Simulation summary

We ran PBE0 on BaSrZnP2 (Cmc21) and found that its lowest zone-center optical phonon frequency (negative if imaginary) is 64.52 cm⁻¹.
When Ti2NbRhAl4 (Pmmm) is calculated with r²SCAN, the cell volume per atom is 15.5 Å³ per atom.
We ran optB88-vdW on A15 Ta3Si (Pm-3n) and found that its cell volume per atom is 16.8 Å³ per atom.
When TlHgInCl6 (P312) is calculated with DD-r2SCANH, the theoretical E_gap is 5.21 eV.
We ran r²SCAN on RhBr3 (C2/m) (at 2 GPa) and found that its theoretical E_gap is 1.44 eV.
In the lab, CaMoO4 (I41/a) shows a shear modulus of 39.9 GPa (powellite, single crystal, 298 K, isotropic average), a Young's modulus of 103 GPa, a C11 of 144 GPa (powellite, single crystal, 298 K), a C12 of 64.8 GPa (single crystal, 293 K), a C13 of 46.6 GPa (tetragonal, single crystal, 298 K) and a C33 of 126 GPa (single crystal, 293 K). When powellite (CaMoO4) is calculated with GGA-PBEsol, the isotropic shear modulus μ (Hill approximation) is 36.48 GPa, the VRH-averaged elastic modulus E is 95.32 GPa, the elastic stiffness constant C11 is 144.5 GPa, the elastic stiffness constant C12 is 65.41 GPa, the elastic stiffness constant C13 is 49.25 GPa and the elastic stiffness constant C33 is 126.9 GPa.
We ran GGA-PBEsol on Sc6Ru2Li3Ag (I4mm) and found that its electronic density of states near the Fermi level (within about 0.4 eV) is 0.859 states/eV per atom, its isotropic shear modulus μ (Hill approximation) is 29.49 GPa, its VRH-averaged elastic modulus E is 74.20 GPa, its maximum zone-centre vibrational frequency of the computational cell is 375.8 cm⁻¹, its energy of mixing ΔE_mix (reference states: Sc3RuAg2 and Sc3RuLi2, both in space group P4/mmm) is -18.28 meV atom⁻¹ and its Poisson's ratio (Voigt–Reuss–Hill average) is 0.258.
When RbIrSe2 (R-3m) is calculated with WC, the directional harmonic mean hole mass ⟨1/mh*⟩⁻¹ is 0.759 m₀.